Computed values

amorphous In-Ga oxide (In:Ga = 2:1), O vacancy (charge +1) / DFT-r2SCAN (remark: not checked against measurements; a learned potential made the glass; such forms are almost never the stable ones; most sites may ionize in a larger cell; some sites aren't minima in HSE06) / site-averaged root-mean-square width of the overall ESR hyperfine envelope from In, Ga and H nuclei (15 sites) 202.6 mT / minimum standard deviation of the full EPR spectrum due to In, Ga and H hyperfine coupling among 15 sites 66.2 mT / largest overall EPR linewidth (standard deviation) from In, Ga and H hyperfine interactions across 15 sites 429.1 mT / 1σ spread among 15 sites in the standard deviation of the whole electron spin resonance pattern due to indium, gallium and hydrogen hyperfine splittings 108.6 mT
amorphous In-Ga-Zn-O (In:Ga:Zn = 1:1:4), O vacancy (charge +1; the missing O was bonded to 4 Zn; nearest metals Zn at 1.9 Å, Zn at 2.1 Å, Zn at 2.3 Å, Zn at 3.1 Å and In at 3.5 Å) / LAK on r2SCAN geometries (remark: not checked against measurements; a learned potential made the glass; this form is never the stable one in HSE06) / overall ESR hyperfine broadening from In, Ga and H nuclei (standard deviation σ) 4.9 mT / root-mean-square width of the entire electron spin resonance spectrum arising from indium, gallium and hydrogen hyperfine interactions (neglecting the nucleus that broadens it most) 1.9 mT / effective fraction of the ~160-atom cell over which the spin is delocalised (participation ratio) 0.065
amorphous ternary oxide containing indium and gallium in a mole ratio of 1 to 1, O vacancy (charge +1; the missing O was bonded to 2 In and 1 Ga; nearest metals In at 2.0 Å, Ga at 3.1 Å, In at 3.1 Å, Ga at 3.2 Å and Ga at 3.2 Å) / DFT-r2SCAN (remark: not checked against measurements; a learned potential made the glass; this form is never the stable one in HSE06) / overall ESR hyperfine broadening from In, Ga and H nuclei (standard deviation σ) 784.3 mT / root-mean-square width of the entire electron spin resonance spectrum arising from indium, gallium and hydrogen hyperfine interactions (neglecting the nucleus that broadens it most) 18.4 mT / effective fraction of the ~180-atom cell over which the spin is delocalised (participation ratio) 0.019
amorphous InGaZnO₄ with a low mass density of 5.53 g cm⁻³, O vacancy (charge +1; the missing O was bonded to 1 In and 2 Ga; nearest metals Ga at 1.7 Å, In at 2.2 Å, Ga at 2.5 Å, Zn at 3.0 Å and Ga at 3.5 Å) / LAK on r2SCAN geometries (remark: not checked against measurements; a learned potential made the glass; it may ionize in a larger cell; this form is never the stable one in HSE06) / overall ESR hyperfine broadening from In, Ga and H nuclei (standard deviation σ) 93.3 mT / root-mean-square width of the entire electron spin resonance spectrum arising from indium, gallium and hydrogen hyperfine interactions (neglecting the nucleus that broadens it most) 56.1 mT / effective fraction of the ~170-atom cell over which the spin is delocalised (participation ratio) 0.043
amorphous Ga-Zn oxide (Ga:Zn = 1:1), O vacancy (charge +1; the missing O was bonded to 3 Ga; nearest metals Ga at 1.8 Å, Ga at 2.0 Å, Ga at 2.1 Å, Zn at 3.3 Å and Zn at 3.6 Å) / DFT-r2SCAN (remark: not checked against measurements; a learned potential made the glass; this form is never the stable one in HSE06) / overall ESR hyperfine broadening from In, Ga and H nuclei (standard deviation σ) 84.1 mT / root-mean-square width of the entire electron spin resonance spectrum arising from indium, gallium and hydrogen hyperfine interactions (neglecting the nucleus that broadens it most) 9.5 mT / effective fraction of the ~160-atom cell over which the spin is delocalised (participation ratio) 0.039
amorphous Ga-Zn oxide (Ga:Zn = 5:1), O vacancy holding one H (charge 0; as H on metal; the missing O was bonded to 3 Ga; nearest metals Ga at 1.6 Å, Ga at 1.7 Å, Ga at 1.9 Å, Zn at 3.2 Å and Ga at 3.3 Å) / HSE06 on r2SCAN geometries (remark: not checked against measurements; a learned potential made the glass; this form is never the stable one in HSE06) / overall ESR hyperfine broadening from In, Ga and H nuclei (standard deviation σ) 72.2 mT / root-mean-square width of the entire electron spin resonance spectrum arising from indium, gallium and hydrogen hyperfine interactions (neglecting the nucleus that broadens it most) 28.1 mT / effective fraction of the ~170-atom cell over which the spin is delocalised (participation ratio) 0.041
amorphous ternary oxide containing indium and zinc in a mole ratio of 1 to 1, interstitial H (charge 0; as H on metal; nearest metals Zn at 1.7 Å, In at 2.1 Å, In at 2.4 Å, In at 3.0 Å and In at 3.3 Å) / LAK on r2SCAN geometries (remark: not checked against measurements; a learned potential made the glass; the structure isn't a minimum in HSE06; this form is never the stable one in HSE06) / overall ESR hyperfine broadening from In, Ga and H nuclei (standard deviation σ) 18.6 mT / root-mean-square width of the entire electron spin resonance spectrum arising from indium, gallium and hydrogen hyperfine interactions (neglecting the nucleus that broadens it most) 14.7 mT / effective fraction of the ~160-atom cell over which the spin is delocalised (participation ratio) 0.051
amorphous In-Ga-Zn-O (In:Ga:Zn = 1:3:6), O vacancy (charge +1; the missing O was bonded to 1 Ga and 2 Zn; nearest metals Ga at 1.6 Å, Zn at 1.7 Å, Zn at 2.6 Å, Ga at 3.0 Å and Zn at 3.7 Å) / HSE06 on r2SCAN geometries (remark: not checked against measurements; a learned potential made the glass; this form is never the stable one in HSE06) / overall ESR hyperfine broadening from In, Ga and H nuclei (standard deviation σ) 41.2 mT / root-mean-square width of the entire electron spin resonance spectrum arising from indium, gallium and hydrogen hyperfine interactions (neglecting the nucleus that broadens it most) 0.6 mT / effective fraction of the ~150-atom cell over which the spin is delocalised (participation ratio) 0.043
amorphous ternary oxide containing indium and zinc in a mole ratio of 1 to 3, interstitial H (charge 0; as H on metal; nearest metals Zn at 1.7 Å, Zn at 1.9 Å, In at 2.1 Å, In at 2.7 Å and Zn at 3.1 Å) / HSE06 on r2SCAN geometries (remark: not checked against measurements; a learned potential made the glass; the structure isn't a minimum in HSE06; this form is never the stable one in HSE06) / overall ESR hyperfine broadening from In, Ga and H nuclei (standard deviation σ) 23.1 mT / root-mean-square width of the entire electron spin resonance spectrum arising from indium, gallium and hydrogen hyperfine interactions (neglecting the nucleus that broadens it most) 16.0 mT / effective fraction of the ~150-atom cell over which the spin is delocalised (participation ratio) 0.050
amorphous In-Ga-Zn-O (In:Ga:Zn = 2:1:1), O vacancy (charge +1; the missing O was bonded to 3 In and 1 Ga; nearest metals In at 1.9 Å, Ga at 2.2 Å, In at 2.7 Å, In at 3.4 Å and In at 3.6 Å) / HSE06 on r2SCAN geometries (remark: not checked against measurements; a learned potential made the glass; this form is never the stable one in HSE06) / overall ESR hyperfine broadening from In, Ga and H nuclei (standard deviation σ) 220.3 mT / root-mean-square width of the entire electron spin resonance spectrum arising from indium, gallium and hydrogen hyperfine interactions (neglecting the nucleus that broadens it most) 27.4 mT / effective fraction of the ~170-atom cell over which the spin is delocalised (participation ratio) 0.049
amorphous In-Ga oxide (In:Ga = 3:1), O vacancy (charge +1; the missing O was bonded to 2 In and 1 Ga; nearest metals Ga at 1.8 Å, In at 2.5 Å, In at 2.6 Å, Ga at 2.9 Å and In at 3.6 Å) / LAK on r2SCAN geometries (remark: not checked against measurements; a learned potential made the glass; it may ionize in a larger cell; this form is never the stable one in HSE06) / overall ESR hyperfine broadening from In, Ga and H nuclei (standard deviation σ) 94.1 mT / root-mean-square width of the entire electron spin resonance spectrum arising from indium, gallium and hydrogen hyperfine interactions (neglecting the nucleus that broadens it most) 12.9 mT / effective fraction of the ~180-atom cell over which the spin is delocalised (participation ratio) 0.032
amorphous In-Ga-Zn oxide (In:Ga:Zn = 1:4:1), O vacancy holding one H (charge 0; as H on metal; the missing O was bonded to 2 Ga and 1 Zn; nearest metals Ga at 1.8 Å, Ga at 2.0 Å, Zn at 2.1 Å, Ga at 2.9 Å and Ga at 3.6 Å) / HSE06 on r2SCAN geometries (remark: not checked against measurements; a learned potential made the glass; it may ionize in a larger cell; this form is never the stable one in HSE06) / overall ESR hyperfine broadening from In, Ga and H nuclei (standard deviation σ) 158.8 mT / root-mean-square width of the entire electron spin resonance spectrum arising from indium, gallium and hydrogen hyperfine interactions (neglecting the nucleus that broadens it most) 16.9 mT / effective fraction of the ~170-atom cell over which the spin is delocalised (participation ratio) 0.021
amorphous ternary oxide containing indium and zinc in a mole ratio of 5 to 1, O vacancy (charge +1; the missing O was bonded to 2 In and 1 Zn; nearest metals In at 1.6 Å, Zn at 2.1 Å, In at 2.5 Å, In at 2.6 Å and Zn at 2.7 Å) / LAK on r2SCAN geometries (remark: not checked against measurements; a learned potential made the glass; it may ionize in a larger cell; this form is never the stable one in HSE06) / overall ESR hyperfine broadening from In, Ga and H nuclei (standard deviation σ) 194.2 mT / root-mean-square width of the entire electron spin resonance spectrum arising from indium, gallium and hydrogen hyperfine interactions (neglecting the nucleus that broadens it most) 34.6 mT / effective fraction of the ~170-atom cell over which the spin is delocalised (participation ratio) 0.069
amorphous In-Ga-Zn-O (In:Ga:Zn = 2:1:3), O vacancy (charge +1; the missing O was bonded to 1 In and 2 Zn; nearest metals In at 1.4 Å, Zn at 2.5 Å, Zn at 2.8 Å, In at 3.0 Å and Zn at 3.2 Å) / LAK on r2SCAN geometries (remark: not checked against measurements; a learned potential made the glass; this form is never the stable one in HSE06) / overall ESR hyperfine broadening from In, Ga and H nuclei (standard deviation σ) 430.7 mT / root-mean-square width of the entire electron spin resonance spectrum arising from indium, gallium and hydrogen hyperfine interactions (neglecting the nucleus that broadens it most) 7.1 mT / effective fraction of the ~160-atom cell over which the spin is delocalised (participation ratio) 0.038
amorphous In-Ga-Zn-O (In:Ga:Zn = 5:1:6), O vacancy holding one H (charge 0; as H on metal; the missing O was bonded to 3 In and 1 Ga; nearest metals In at 2.2 Å, Ga at 2.5 Å, In at 2.7 Å, In at 2.9 Å and Zn at 3.4 Å) / LAK on r2SCAN geometries (remark: not checked against measurements; a learned potential made the glass; it may ionize in a larger cell; this form is never the stable one in HSE06) / overall ESR hyperfine broadening from In, Ga and H nuclei (standard deviation σ) 53.5 mT / root-mean-square width of the entire electron spin resonance spectrum arising from indium, gallium and hydrogen hyperfine interactions (neglecting the nucleus that broadens it most) 16.9 mT / effective fraction of the ~160-atom cell over which the spin is delocalised (participation ratio) 0.057
amorphous ternary oxide containing gallium and zinc in a mole ratio of 1 to 5, O vacancy holding one H (charge 0; as H on metal; the missing O was bonded to 4 Zn; nearest metals Zn at 1.7 Å, Zn at 2.1 Å, Zn at 2.2 Å, Zn at 2.7 Å and Ga at 3.2 Å) / LAK on r2SCAN geometries (remark: not checked against measurements; a learned potential made the glass; it may ionize in a larger cell; this form is never the stable one in HSE06) / overall ESR hyperfine broadening from In, Ga and H nuclei (standard deviation σ) 2.8 mT / root-mean-square width of the entire electron spin resonance spectrum arising from indium, gallium and hydrogen hyperfine interactions (neglecting the nucleus that broadens it most) 1.6 mT / effective fraction of the ~150-atom cell over which the spin is delocalised (participation ratio) 0.059
amorphous In-Ga-Zn-O (In:Ga:Zn = 3:1:1), interstitial H (charge 0; as H on metal; nearest metals Zn at 1.7 Å, In at 1.9 Å, In at 3.4 Å, In at 3.5 Å and Zn at 3.6 Å) / LAK on r2SCAN geometries (remark: not checked against measurements; a learned potential made the glass; the structure isn't a minimum in HSE06; this form is never the stable one in HSE06) / overall ESR hyperfine broadening from In, Ga and H nuclei (standard deviation σ) 14.5 mT / root-mean-square width of the entire electron spin resonance spectrum arising from indium, gallium and hydrogen hyperfine interactions (neglecting the nucleus that broadens it most) 12.9 mT / effective fraction of the ~170-atom cell over which the spin is delocalised (participation ratio) 0.055
amorphous In-Ga-Zn-O (In:Ga:Zn = 3:1:2), O vacancy (charge +1; the missing O was bonded to 1 In, 1 Ga and 2 Zn; nearest metals Ga at 2.0 Å, Zn at 2.1 Å, Zn at 2.3 Å, In at 2.6 Å and Ga at 3.3 Å) / DFT-r2SCAN (remark: not checked against measurements; a learned potential made the glass; this form is never the stable one in HSE06) / overall ESR hyperfine broadening from In, Ga and H nuclei (standard deviation σ) 24.2 mT / root-mean-square width of the entire electron spin resonance spectrum arising from indium, gallium and hydrogen hyperfine interactions (neglecting the nucleus that broadens it most) 10.7 mT / effective fraction of the ~170-atom cell over which the spin is delocalised (participation ratio) 0.075
amorphous ternary oxide containing gallium and zinc in a mole ratio of 1 to 2, O vacancy holding one H (charge 0; as H on metal; the missing O was bonded to 2 Ga and 2 Zn; nearest metals Ga at 1.8 Å, Zn at 2.6 Å, Zn at 2.8 Å, Zn at 3.3 Å and Ga at 3.4 Å) / DFT-r2SCAN (remark: not checked against measurements; a learned potential made the glass; this form is never the stable one in HSE06) / overall ESR hyperfine broadening from In, Ga and H nuclei (standard deviation σ) 57.1 mT / root-mean-square width of the entire electron spin resonance spectrum arising from indium, gallium and hydrogen hyperfine interactions (neglecting the nucleus that broadens it most) 0.3 mT / effective fraction of the ~160-atom cell over which the spin is delocalised (participation ratio) 0.048
amorphous In-Ga-Zn-O (In:Ga:Zn = 1:3:2), O vacancy (charge +1; the missing O was bonded to 3 Ga; nearest metals Ga at 1.7 Å, Ga at 1.8 Å, Ga at 1.9 Å, Zn at 3.5 Å and Zn at 3.5 Å) / DFT-r2SCAN (remark: not checked against measurements; a learned potential made the glass; this form is never the stable one in HSE06) / overall ESR hyperfine broadening from In, Ga and H nuclei (standard deviation σ) 48.4 mT / root-mean-square width of the entire electron spin resonance spectrum arising from indium, gallium and hydrogen hyperfine interactions (neglecting the nucleus that broadens it most) 25.4 mT / effective fraction of the ~170-atom cell over which the spin is delocalised (participation ratio) 0.051
amorphous In-Zn oxide (In:Zn = 2:1), interstitial H (charge 0; as H on metal; nearest metals Zn at 1.7 Å, In at 2.3 Å, Zn at 2.4 Å, Zn at 2.6 Å and In at 3.2 Å) / LAK on r2SCAN geometries (remark: not checked against measurements; a learned potential made the glass; the structure isn't a minimum in HSE06; this form is never the stable one in HSE06) / overall ESR hyperfine broadening from In, Ga and H nuclei (standard deviation σ) 19.5 mT / root-mean-square width of the entire electron spin resonance spectrum arising from indium, gallium and hydrogen hyperfine interactions (neglecting the nucleus that broadens it most) 13.7 mT / effective fraction of the ~170-atom cell over which the spin is delocalised (participation ratio) 0.047
amorphous In-Ga-Zn-O (In:Ga:Zn = 2:3:1), O vacancy (charge +1; the missing O was bonded to 1 In, 1 Ga and 2 Zn; nearest metals Zn at 1.9 Å, Zn at 1.9 Å, Ga at 2.0 Å, In at 2.4 Å and In at 3.3 Å) / HSE06 on r2SCAN geometries (remark: not checked against measurements; a learned potential made the glass; the structure isn't a minimum in HSE06; this form is never the stable one in HSE06) / overall ESR hyperfine broadening from In, Ga and H nuclei (standard deviation σ) 9.3 mT / root-mean-square width of the entire electron spin resonance spectrum arising from indium, gallium and hydrogen hyperfine interactions (neglecting the nucleus that broadens it most) 7.5 mT / effective fraction of the ~170-atom cell over which the spin is delocalised (participation ratio) 0.046
amorphous In-Ga-Zn-O (In:Ga:Zn = 3:2:1), O vacancy (charge +1; the missing O was bonded to 3 In and 1 Ga; nearest metals In at 1.6 Å, Ga at 2.0 Å, In at 2.5 Å, In at 2.7 Å and Zn at 3.3 Å) / LAK on r2SCAN geometries (remark: not checked against measurements; a learned potential made the glass; it may ionize in a larger cell; this form is never the stable one in HSE06) / overall ESR hyperfine broadening from In, Ga and H nuclei (standard deviation σ) 320.3 mT / root-mean-square width of the entire electron spin resonance spectrum arising from indium, gallium and hydrogen hyperfine interactions (neglecting the nucleus that broadens it most) 76.4 mT / effective fraction of the ~170-atom cell over which the spin is delocalised (participation ratio) 0.131
amorphous In-Ga-Zn oxide (In:Ga:Zn = 1:1:2), interstitial H (charge 0; as H on metal; nearest metals Zn at 1.8 Å, Zn at 2.4 Å, Zn at 2.4 Å, Zn at 2.7 Å and Zn at 3.1 Å) / LAK on r2SCAN geometries (remark: not checked against measurements; a learned potential made the glass; this form is never the stable one in HSE06) / overall ESR hyperfine broadening from In, Ga and H nuclei (standard deviation σ) 17.3 mT / root-mean-square width of the entire electron spin resonance spectrum arising from indium, gallium and hydrogen hyperfine interactions (neglecting the nucleus that broadens it most) 3.7 mT / effective fraction of the ~160-atom cell over which the spin is delocalised (participation ratio) 0.036
Ga₂O₃ (amorphous), O vacancy (charge +1; the missing O was bonded to 3 Ga; nearest metals Ga at 1.7 Å, Ga at 2.5 Å, Ga at 2.6 Å, Ga at 3.6 Å and Ga at 3.6 Å) / LAK on r2SCAN geometries (remark: not checked against measurements; a learned potential made the glass; this form is never the stable one in HSE06) / overall ESR hyperfine broadening from In, Ga and H nuclei (standard deviation σ) 179.0 mT / root-mean-square width of the entire electron spin resonance spectrum arising from indium, gallium and hydrogen hyperfine interactions (neglecting the nucleus that broadens it most) 4.4 mT / effective fraction of the ~180-atom cell over which the spin is delocalised (participation ratio) 0.018
amorphous ternary oxide containing indium and zinc in a mole ratio of 1 to 2, O vacancy (charge +1; the missing O was bonded to 1 In and 3 Zn; nearest metals In at 2.2 Å, Zn at 2.4 Å, Zn at 2.5 Å, Zn at 2.6 Å and Zn at 3.3 Å) / DFT-r2SCAN (remark: not checked against measurements; a learned potential made the glass; the structure isn't a minimum in HSE06; it may ionize in a larger cell; this form is never the stable one in HSE06) / overall ESR hyperfine broadening from In, Ga and H nuclei (standard deviation σ) 367.7 mT / root-mean-square width of the entire electron spin resonance spectrum arising from indium, gallium and hydrogen hyperfine interactions (neglecting the nucleus that broadens it most) 5.8 mT / effective fraction of the ~160-atom cell over which the spin is delocalised (participation ratio) 0.044
amorphous In-Ga-Zn-O (In:Ga:Zn = 10:1:1), O vacancy (charge +1; the missing O was bonded to 3 In; nearest metals In at 1.7 Å, In at 2.1 Å, In at 2.7 Å, In at 3.0 Å and In at 3.5 Å) / HSE06 on r2SCAN geometries (remark: not checked against measurements; a learned potential made the glass; the structure isn't a minimum in HSE06; this form is never the stable one in HSE06) / overall ESR hyperfine broadening from In, Ga and H nuclei (standard deviation σ) 315.7 mT / root-mean-square width of the entire electron spin resonance spectrum arising from indium, gallium and hydrogen hyperfine interactions (neglecting the nucleus that broadens it most) 40.0 mT / effective fraction of the ~180-atom cell over which the spin is delocalised (participation ratio) 0.040
amorphous In-Ga oxide (In:Ga = 1:2), O vacancy holding one H (charge 0; as H on metal; the missing O was bonded to 2 Ga; nearest metals Ga at 1.6 Å, Ga at 1.9 Å, Ga at 2.6 Å, In at 3.2 Å and Ga at 3.5 Å) / HSE06 on r2SCAN geometries (remark: not checked against measurements; a learned potential made the glass; it may ionize in a larger cell; this form is never the stable one in HSE06) / overall ESR hyperfine broadening from In, Ga and H nuclei (standard deviation σ) 153.5 mT / root-mean-square width of the entire electron spin resonance spectrum arising from indium, gallium and hydrogen hyperfine interactions (neglecting the nucleus that broadens it most) 12.2 mT / effective fraction of the ~180-atom cell over which the spin is delocalised (participation ratio) 0.020
amorphous In-Ga oxide (In:Ga = 1:5), interstitial H (charge 0; as unbonded H; nearest metals Ga at 2.2 Å, Ga at 2.9 Å, Ga at 3.0 Å, Ga at 3.1 Å and Ga at 3.1 Å) / HSE06 on r2SCAN geometries (remark: not checked against measurements; a learned potential made the glass; this form is never the stable one in HSE06) / overall ESR hyperfine broadening from In, Ga and H nuclei (standard deviation σ) 23.0 mT / root-mean-square width of the entire electron spin resonance spectrum arising from indium, gallium and hydrogen hyperfine interactions (neglecting the nucleus that broadens it most) 4.3 mT / effective fraction of the ~180-atom cell over which the spin is delocalised (participation ratio) 0.014